Simulation summary

At the PBEsol on HSE06 geometries level, the point defect Al<sub>In</sub> in cubic indium(III) oxide (charge +1, spin 1/2, on the In site with 6 O at a mean 2.19 Å, about C2 symmetry, nucleus: In with 6 O at 2.17 to 2.25 Å, 4.84 Å from the atom with the most spin, mean of 2 alike) (remark: the isotropic part lacks core polarization) shows a Fermi contact hyperfine parameter a of ¹¹⁵In of -8.04 MHz and a b(¹¹⁵In) (A∥ = a + 2b) of 0.44 MHz.

At the r2SCAN on HSE06 geometries level, the point defect S<sub>O</sub> in IGZO (P2/m) (Ga and Zn ordered in rows, charge +3, spin 1/2, on the O site with 3 In and 1 Zn at a mean 2.12 Å, about C1 symmetry, nucleus: In with 6 O at 2.14 to 2.23 Å, 4.22 Å from the atom with the most spin) (remark: this charge is never the stable one; the isotropic part lacks core polarization) shows a Fermi contact hyperfine parameter a of ¹¹⁵In of 10.9 MHz and a b(¹¹⁵In) (A∥ = a + 2b) of 7.58 MHz.